Simulation summary

Formula & Case & Functional & Shortest nonbonded distance from adsorbate C to surface O [Å] & Largest change in C-H bond length on adsorption [Å] & Largest change in C-C bond length on adsorption [Å] \\
\hline
C2H4 on F-functionalized α-cristobalite SiO2(101) (4.9 F per nm²) & non-dissociative adsorption, θ = 0.61 nm⁻² & r²SCAN+rVV10 & 3.23 & 0.002 & 0.001 \\